Task: estimate the HSEsol result for RbLiAl2Se4 [Pma2].
Answer: formation energy -1.2 eV per atom

Q: What does r²SCAN give for EuNi12B6 [#166]?
A: The formation energy is -0.4 eV per atom.

Task: estimate the r2SCAN+D3 result for Nb2CS2 [R-3m].
Answer: formation energy -1.0 eV per atom

Q: What does r²SCAN give for Ba2ReTcO6 [#225]?
A: The formation energy is -2.4 eV per atom.

Task: estimate the GGA-PBE result for K2Mn(SeO3)2 [R-3m].
Answer: formation energy -1.3 eV per atom

Task: estimate the r²SCAN result for Ca5Sn3 [#140] (nonmagnetic calculation).
Answer: formation energy -0.7 eV per atom

Task: estimate the r2SCAN+U result for Mn9O10 [#3].
Answer: formation energy -1.9 eV per atom

Task: estimate the r²SCAN result for NaCl-type YS.
Answer: formation energy -2.3 eV per atom

Task: estimate the r2SCAN+rVV10 result for Na3TeO3F3 [#146].
Answer: formation energy -2.1 eV per atom

Q: What does r²SCAN give for Cs3NbIn2Sn3 [#63]?
A: The formation energy is -0.2 eV per atom.

Q: What does r2SCAN0 give for MgSiF6 [#87]?
A: The formation energy is -3.7 eV per atom.

Task: estimate the r²SCAN result for RbSr2Tl [#225].
Answer: formation energy -0.1 eV per atom

Q: What does GGA-PBE give for PbSeO3 [#14]?
A: The formation energy is -1.0 eV per atom.
In the lab, PbSeO3 (monoclinic, P21/m) shows a formation enthalpy of -537.6 kJ/mol (298 K).

Task: estimate the r²SCAN result for LiSbSi2O6 [#9].
Answer: formation energy -2.5 eV per atom

Task: estimate the r2SCAN+rVV10 result for Pt2SnS6 [P-31m].
Answer: formation energy -0.5 eV per atom

Task: estimate the HSE06+D3 result for RbNbSe2 [#194].
Answer: formation energy -1.2 eV per atom

Q: What does r²SCAN give for NaLuOsH6 [#216]?
A: The formation energy is -0.6 eV per atom.

Q: What does r2SCAN+rVV10 give for RbBeVS4 [#82]?
A: The formation energy is -1.2 eV per atom.

Q: What does r²SCAN give for EuTiNbO6 [P212121]?
A: The formation energy is -3.2 eV per atom.

Task: estimate the r²SCAN result for Sc2Pd3AgSi4 [#129].
Answer: formation energy -0.7 eV per atom

Task: estimate the r2SCAN+rVV10 result for KAg2PS4 [#121].
Answer: formation energy -0.6 eV per atom

Q: What does GGA-PBE give for LaHf3TaO10 [#8]?
A: The formation energy is -3.3 eV per atom.

Task: estimate the r2SCAN+rVV10 result for KRh2Te2 [#139].
Answer: formation energy -0.5 eV per atom

Task: estimate the r²SCAN result for SrHfAs2 [#166].
Answer: formation energy -1.3 eV per atom

Task: estimate the GGA-PBE result for LiCdBO3 [P-6].
Answer: formation energy -2.0 eV per atom

Task: estimate the r2SCAN+rVV10 result for Li2MgC [#225].
Answer: formation energy 0.5 eV per atom

Task: estimate the rev-vdW-DF2 result for Ti2SI2 [#164] (nonmagnetic calculation).
Answer: formation energy -1.0 eV per atom

Q: What does GGA-PBEsol give for Pb6Te5I2 [#1]?
A: The formation energy is -0.4 eV per atom.

Task: estimate the r²SCAN result for VPdGa [#216].
Answer: formation energy -0.2 eV per atom

Q: What does r2SCAN+rVV10 give for Fe(OH)3 [#6]?
A: The formation energy is -1.2 eV per atom.
Measurements on Fe(OH)3 (amorphous) find a formation enthalpy of -196.7 kcal/mol (298 K).

Task: estimate the r²SCAN result for LiCo4Be2B [#139].
Answer: formation energy 0.0 eV per atom

Q: What does GGA-PBE give for Li2(N3)Cl [#21]?
A: The formation energy is -0.7 eV per atom.